Computed values

aqueous cleavage of the Si-Si bond of SiH-Si at a corner of a ten-atom cage cut from silicon and capped with H, as on a (111) face (a cluster model of silicon) by water (helped by H3PO4), 3 further explicit waters, etchant at 1 mol/L, an alternative to the lowest path found, associative path by ωB97M-V/SMD//B3LYP-D4 (remark: this method missed its lab check) → ΔG‡(25 °C, largest rise from reactants or any earlier minimum) 167.9 kJ/mol
Si–H bond of Si(GeH3)3–H, a SiGe cluster model, cleaved by OH⁻ with N(CH3)4⁺ in water, 3 further explicit waters, etchant at 1 mol/L, its parts already together, associative path by PBE0-D3(BJ)/SMD//B3LYP-D4 (remark: this method missed its lab check) → ΔG‡(25 °C, largest rise from reactants or any earlier minimum) 76.9 kJ/mol, common logarithm of the transition-state theory (TST) rate per bond per second with 1 molar pre-associated etchant at 25 °C -0.7
H2F3⁻-mediated cleavage of the Si–O bond of Si(OH)2-O in cyclic Si(OH)2O(SiH2O)2, a molecular model of strained SiO2, in water, 3 further explicit waters, etchant at 1 mol/L, associative path by LC-ωPBE-D3(BJ)/SMD//B3LYP-D4 (remark: this method missed its lab check) → ΔG‡(25 °C, largest rise from reactants or any earlier minimum) 56.3 kJ/mol, base-10 logarithm of the per-bond Eyring rate in s⁻¹ at 25 °C and an etchant concentration of 1 mol L⁻¹ 2.9
the aqueous cleavage of the Si-N bond of SiF3-NHCH3 (a cluster model of SiCN) by water, 3 further explicit waters, in pure water, associative path by ωB97M-V/SMD//B3LYP-D4 (remark: this method missed its lab check; ωB97M-V's Si-N barriers are far below those from measured etch rates) → ΔG‡(25 °C, largest rise from reactants or any earlier minimum) 47.1 kJ/mol, decadic logarithm of the Eyring–Polanyi rate per bond in s⁻¹ at 25 °C in neat water 4.5
HF2⁻ attack on an Y(OH)F(H2O)-OY(OH)2(H2O) cluster representing Y2O3 with Y–O bond rupture in aqueous medium, 3 further explicit waters, etchant at 1 mol/L, a path on which the metal first binds the new group by LC-ωPBE-D3(BJ)/SMD//B3LYP-D4 (remark: this method missed its lab check; the metal has fewer neighbors than in many solids, so may react far more easily than its film; the metal may hold too few waters; ωB97M-V's barriers on metals are below measured ones; forms with a further bridge, which can be much lower, were left out) → ΔG‡(25 °C, largest rise from reactants or any earlier minimum) 47.4 kJ/mol, base-10 logarithm of the per-bond Eyring rate in s⁻¹ at 25 °C and an etchant concentration of 1 mol L⁻¹ 4.5
Si–Ge bond cleavage in SiH2(GeH3)-GeH3 (a cluster model of SiGe) by HF in aqueous solution, 2 further explicit waters, etchant at 1 mol/L, associative path by r2SCAN-D4/SMD//B3LYP-D4 (remark: this method missed its lab check; ωB97M-V's barriers for Ge and SiGe are far above those from measured etch rates) → ΔG‡(25 °C, largest rise from reactants or any earlier minimum) 100.3 kJ/mol, base-10 logarithm of the per-bond Eyring rate in s⁻¹ at 25 °C and an etchant concentration of 1 mol L⁻¹ -4.8
wet chemical oxidation of the Ga-As bond in GaAs (cluster model Ga(OH)2(H2O)-AsH2) by aqueous Cl2, 3 further explicit waters, etchant at 1 mol/L, multistep oxidation by r2SCAN-D4/SMD//B3LYP-D4 (remark: this method missed its lab check; rough, as its top isn't a saddle; the metal has fewer neighbors than in many solids, so may react far more easily than its film; the metal may hold too few waters; ωB97M-V's barriers on metals are below measured ones) → ΔG‡(25 °C, largest rise from reactants or any earlier minimum) 20.3 kJ/mol, base-10 logarithm of the per-bond Eyring rate in s⁻¹ at 25 °C and an etchant concentration of 1 mol L⁻¹ 9.2
Ga–P oxidation by HO2⁻(aq) in GaP modeled as the Ga(OH)2(H2O)-PH2 cluster, 3 further explicit waters, etchant at 1 mol/L, an alternative to the lowest path found, multistep oxidation by LC-ωPBE-D3(BJ)/SMD//B3LYP-D4 (remark: this method missed its lab check; the metal has fewer neighbors than in many solids, so may react far more easily than its film; the metal may hold too few waters; ωB97M-V's barriers on metals are below measured ones) → ΔG‡(25 °C, largest rise from reactants or any earlier minimum) 145.7 kJ/mol
the aqueous cleavage of the Ta-O bond of TaO(OH)2-OTaO(OH)2 (a cluster model of Ta2O5) by OH⁻, no further explicit waters, etchant at 1 mol/L, hydrolysis by r2SCAN-D4/SMD//B3LYP-D4 (remark: this method missed its lab check; rough, as its top isn't a saddle; the metal has fewer neighbors than in many solids, so may react far more easily than its film; the metal may hold too few waters; with so few waters the barrier may be far off; ωB97M-V's barriers on metals are below measured ones; forms with a further bridge, which can be much lower, were left out) → ΔG‡(25 °C, largest rise from reactants or any earlier minimum) 60.9 kJ/mol, base-10 logarithm of the per-bond Eyring rate in s⁻¹ at 25 °C and an etchant concentration of 1 mol L⁻¹ 2.1
neutral aqueous hydrolysis of GeH2(SiH3)–SiH3 (a cluster mimicking SiGe) at the Ge–Si bond, 6 further explicit waters, in pure water, direct path with no adduct by r2SCAN-D4/SMD//B3LYP-D4 (remark: this method missed its lab check; rough, as its top isn't a saddle; ωB97M-V's barriers for Ge and SiGe are far above those from measured etch rates) → ΔG‡(25 °C, largest rise from reactants or any earlier minimum) 186.1 kJ/mol, decadic logarithm of the Eyring–Polanyi rate per bond in s⁻¹ at 25 °C in neat water -19.8
reaction of the silicon oxynitride model cluster Si(NH2)2(OH)-OSiH3 with H3PO4 and H3O⁺ in water to break the Si–O bond, 3 further explicit waters, etchant at 1 mol/L, its parts already together, an alternative to the lowest path found, associative path by ωB97M-V/SMD//B3LYP-D4 (remark: this method missed its lab check; rough, as a constrained structure stands in for a saddle) → ΔG‡(25 °C, largest rise from reactants or any earlier minimum) 45.6 kJ/mol
the aqueous oxidation of the Ge-H bond of GeH3-H by ClO⁻, 3 further explicit waters, etchant at 1 mol/L, one-step oxidation by PBE0-D3(BJ)/SMD//B3LYP-D4 (remark: this method missed its lab check; B3LYP-D4 and ωB97M-V disagree, so the saddle may be misplaced; only the oxidant's O transfer was searched, and its Cl transfer may be much faster; ωB97M-V's barriers for Ge and SiGe are far above those from measured etch rates) → ΔG‡(25 °C, largest rise from reactants or any earlier minimum) 107.4 kJ/mol, base-10 logarithm of the per-bond Eyring rate in s⁻¹ at 25 °C and an etchant concentration of 1 mol L⁻¹ -6.0
the aqueous cleavage of the Ge-Si bond of GeH2-Si on an edge of a ten-atom cage cut from silicon and capped with H, as on a (100) face, with Si elsewhere (a cluster model of SiGe) by F⁻, 3 further explicit waters, etchant at 1 mol/L, direct path with no adduct by PBE0-D3(BJ)/SMD//B3LYP-D4 (remark: this method missed its lab check; ωB97M-V's barriers for Ge and SiGe are far above those from measured etch rates) → ΔG‡(25 °C, largest rise from reactants or any earlier minimum) 161.2 kJ/mol, base-10 logarithm of the per-bond Eyring rate in s⁻¹ at 25 °C and an etchant concentration of 1 mol L⁻¹ -15.4
breaking of the Hf-O bond by HCl(aq) in hafnium silicate modeled as the cluster Hf(OSiH3)2(OH)-OSiH3, 3 further explicit waters, etchant at 1 mol/L, its parts already together, a path on which the metal first binds the new group by ωB97M-V/SMD//B3LYP-D4 (remark: this method missed its lab check; the metal has fewer neighbors than in many solids, so may react far more easily than its film; the metal may hold too few waters; ωB97M-V's barriers on metals are below measured ones; forms with a further bridge, which can be much lower, were left out) → ΔG‡(25 °C, largest rise from reactants or any earlier minimum) 62.4 kJ/mol, common logarithm of the transition-state theory (TST) rate per bond per second with 1 molar pre-associated etchant at 25 °C 1.9
the aqueous cleavage of the Si-O bond of Si(OH)3-OH by water, 2 further explicit waters, in pure water, associative path by ωB97M-V/SMD//B3LYP-D4 (remark: this method missed its lab check) → ΔG‡(25 °C, largest rise from reactants or any earlier minimum) 97.9 kJ/mol, decadic logarithm of the Eyring–Polanyi rate per bond in s⁻¹ at 25 °C in neat water -4.4
reaction of ClO⁻ with SiH(OH)-Si in aqueous solution (Si-Si bond oxidation, (100)-like edge of a Si10 cage cluster capped with H), 3 further explicit waters, etchant at 1 mol/L, multistep oxidation by ωB97M-V/C-PCM//B3LYP-D4 (remark: this method missed its lab check; only the oxidant's O transfer was searched, and its Cl transfer may be much faster) → ΔG‡(25 °C, largest rise from reactants or any earlier minimum) 36.0 kJ/mol, base-10 logarithm of the per-bond Eyring rate in s⁻¹ at 25 °C and an etchant concentration of 1 mol L⁻¹ 6.5
aqueous-phase rupture of the Sn–N linkage in Sn(OH)3-NHSn(OH)3, a molecular model of surface-oxidised tin nitride, by water alone, 3 further explicit waters, in pure water, hydrolysis by PBE0-D3(BJ)/SMD//B3LYP-D4 (remark: this method missed its lab check; the metal has fewer neighbors than in many solids, so may react far more easily than its film; the metal may hold too few waters; ωB97M-V's barriers on metals are below measured ones; forms with a further bridge, which can be much lower, were left out) → ΔG‡(25 °C, largest rise from reactants or any earlier minimum) 62.1 kJ/mol, decadic logarithm of the Eyring–Polanyi rate per bond in s⁻¹ at 25 °C in neat water 1.9
Ge–O bond-breaking reaction Ge(OH)3-OSiH3 + F⁻ in water (SiGe oxide cluster model), 4 further explicit waters, etchant at 1 mol/L, associative path by ωB97M-V/C-PCM//B3LYP-D4 (remark: this method missed its lab check) → ΔG‡(25 °C, largest rise from reactants or any earlier minimum) 54.7 kJ/mol, base-10 logarithm of the per-bond Eyring rate in s⁻¹ at 25 °C and an etchant concentration of 1 mol L⁻¹ 3.2
cleavage of the Si-C bond of Si(OH)3-CH2F by water in aqueous solution, with Si(OH)3-CH2F as a cluster model of a low-k film as made or after a plasma, 3 further explicit waters, in pure water, associative path by DLPNO-CCSD(T)/CBS//B3LYP-D4 plus ωB97M-V/SMD solvation (remark: this method missed its lab check) → ΔG‡(25 °C, largest rise from reactants or any earlier minimum) 189.0 kJ/mol, decadic logarithm of the Eyring–Polanyi rate per bond in s⁻¹ at 25 °C in neat water -20.3
In–O bond cleavage in InCl2(H2O)-OIn(OH)2(H2O) (a cluster model of In2O3) by HF in aqueous solution, 3 further explicit waters, etchant at 1 mol/L, a path on which the metal first binds the new group by LC-ωPBE-D3(BJ)/SMD//B3LYP-D4 (remark: this method missed its lab check; the metal has fewer neighbors than in many solids, so may react far more easily than its film; the metal may hold too few waters; ωB97M-V's barriers on metals are below measured ones; forms with a further bridge, which can be much lower, were left out) → ΔG‡(25 °C, largest rise from reactants or any earlier minimum) 33.2 kJ/mol, base-10 logarithm of the per-bond Eyring rate in s⁻¹ at 25 °C and an etchant concentration of 1 mol L⁻¹ 7.0
aqueous cleavage of the Si-Si bond of SiH3-SiH3 (a cluster model of silicon) by water, 2 further explicit waters, in pure water, an alternative to the lowest path found, direct path with no adduct by DLPNO-CCSD(T)/CBS//B3LYP-D4 plus ωB97M-V/SMD solvation (remark: this method missed its lab check) → ΔG‡(25 °C, largest rise from reactants or any earlier minimum) 170.3 kJ/mol
wet chemical oxidation of the Ge-Si bond in SiGe (cluster model GeH2(SiH3)-SiH3) by aqueous H2O2, 4 further explicit waters, etchant at 1 mol/L, multistep oxidation by r2SCAN-D4/SMD//B3LYP-D4 (remark: this method missed its lab check; ωB97M-V's barriers for Ge and SiGe are far above those from measured etch rates) → ΔG‡(25 °C, largest rise from reactants or any earlier minimum) 88.6 kJ/mol, base-10 logarithm of the per-bond Eyring rate in s⁻¹ at 25 °C and an etchant concentration of 1 mol L⁻¹ -2.7
Si-N bond-breaking reaction in wet etching of silicon nitride (modeled as a Si(NHSiH3)2(NH2)-NH2 cluster) by aqueous HF2⁻ with NH4⁺, 3 further explicit waters, etchant at 1 mol/L, its parts already together, an alternative to the lowest path found, associative path by ωB97M-V/C-PCM//B3LYP-D4 (remark: this method missed its lab check; ωB97M-V's Si-N barriers are far below those from measured etch rates) → ΔG‡(25 °C, largest rise from reactants or any earlier minimum) 46.1 kJ/mol
cleavage of the Si-Si linkage in the Si cluster model SiH3-SiH3 by aqueous F⁻, no further explicit waters, etchant at 1 mol/L, associative path by ωB97M-V/SMD//B3LYP-D4 (remark: this method missed its lab check; rough, as its top isn't a saddle; with so few waters the barrier may be far off) → ΔG‡(25 °C, largest rise from reactants or any earlier minimum) 32.9 kJ/mol, base-10 logarithm of the per-bond Eyring rate in s⁻¹ at 25 °C and an etchant concentration of 1 mol L⁻¹ 7.0
the aqueous cleavage of the Si-O bond of Si(OH)3-OSi(OSiH3)3 (a cluster model of SiO2) by water (helped by H3PO4), 3 further explicit waters, etchant at 1 mol/L, an alternative to the lowest path found, associative path by LC-ωPBE-D3(BJ)/SMD//B3LYP-D4 (remark: this method missed its lab check) → ΔG‡(25 °C, largest rise from reactants or any earlier minimum) 64.3 kJ/mol
OH⁻ attack on a Ge(OH)3-OGe(OH)3 cluster representing GeO2 with Ge–O bond rupture in aqueous medium, 6 further explicit waters, etchant at 1 mol/L, associative path by ωB97M-V/SMD//B3LYP-D4 (remark: this method missed its lab check) → ΔG‡(25 °C, largest rise from reactants or any earlier minimum) 23.2 kJ/mol, base-10 logarithm of the per-bond Eyring rate in s⁻¹ at 25 °C and an etchant concentration of 1 mol L⁻¹ 8.7
wet-etch step in which H3PO4 in water breaks the Ge-O bond of Ge(OH)3-OSiH3 (cluster model of the oxide formed on SiGe), 1 further explicit water, etchant at 1 mol/L, an alternative to the lowest path found, associative path by LC-ωPBE-D3(BJ)/SMD//B3LYP-D4 (remark: this method missed its lab check) → ΔG‡(25 °C, largest rise from reactants or any earlier minimum) 46.9 kJ/mol
Si–Si bond-breaking reaction of NH4⁺/F⁻ with SiH2F-SiH3, a cluster model for silicon, in water, 3 further explicit waters, etchant at 1 mol/L, its parts already together, an alternative to the lowest path found, associative path by r2SCAN-D4/SMD//B3LYP-D4 (remark: this method missed its lab check; rough, as a constrained structure stands in for a saddle) → ΔG‡(25 °C, largest rise from reactants or any earlier minimum) 64.3 kJ/mol
H3PO4-assisted hydrolysis of the Si–N bond in the SiBN cluster model Si(NH2)3-NHBH2 in aqueous solution, 3 further explicit waters, etchant at 1 mol/L, associative path by ωB97M-V/C-PCM//B3LYP-D4 (remark: this method missed its lab check; probably overstates the barrier, as another protonated group would leave first; ωB97M-V's Si-N barriers are far below those from measured etch rates) → effective activation Gibbs energy at 25 °C (maximum rise above the lowest preceding minimum, reactants and off-path minima included) 122.3 kJ/mol, base-10 logarithm of the per-bond Eyring rate in s⁻¹ at 25 °C and an etchant concentration of 1 mol L⁻¹ -8.6
aqueous cleavage of the Si-O bond of Si(C(CH3)3)(OH)2-OSiH3 (a cluster model of a low-k film or a silane's monolayer) by water, 3 further explicit waters, in pure water, associative path by ωB97M-V/C-PCM//B3LYP-D4 (remark: this method missed its lab check) → ΔG‡(25 °C, largest rise from reactants or any earlier minimum) 125.5 kJ/mol, decadic logarithm of the Eyring–Polanyi rate per bond in s⁻¹ at 25 °C in neat water -9.2
the aqueous oxidation of the Si-Si bond of SiHF2-SiH3 (a cluster model of silicon) by H2SO5, 3 further explicit waters, etchant at 1 mol/L, its parts already together, multistep oxidation by ωB97M-V/C-PCM//B3LYP-D4 (remark: this method missed its lab check) → ΔG‡(25 °C, largest rise from reactants or any earlier minimum) 89.1 kJ/mol, common logarithm of the transition-state theory (TST) rate per bond per second with 1 molar pre-associated etchant at 25 °C -2.8
Si nitride Si-N bond cleavage by H2PO4⁻ (Si(NH2)F2-NHSiH3 cluster, aqueous phase), 3 further explicit waters, etchant at 1 mol/L, associative path by ωB97M-V/C-PCM//B3LYP-D4 (remark: this method missed its lab check; probably overstates the barrier, as another protonated group would leave first; ωB97M-V's Si-N barriers are far below those from measured etch rates) → ΔG‡(25 °C, largest rise from reactants or any earlier minimum) 42.9 kJ/mol, base-10 logarithm of the per-bond Eyring rate in s⁻¹ at 25 °C and an etchant concentration of 1 mol L⁻¹ 5.3